Calculated properties

rutile GeO$_2$ (P42/mnm) doped with Ta on 4.17% of the Ge sites (1.5×10²¹ cm⁻³) (periodic array of neutral dopants, at the undoped r2SCAN lattice, site symmetry mmm) was studied in r2SCAN meta-GGA (remark: not checked against measurements), where its average distance from Ta to its nearest neighbors equals 1.990 angstrom, its smallest first-neighbour distance around tantalum equals 1.984 angstrom, its longest bond distance from Ta to its first coordination shell equals 1.993 angstrom, its Ta displacement from the substitutional site equals 0.00 angstrom, its mag. moment/dopant equals 0.86 Bohr magnetons and its mean bond distance between the atom to be replaced and its first neighbours in the perfect host crystal equals 1.888 angstrom.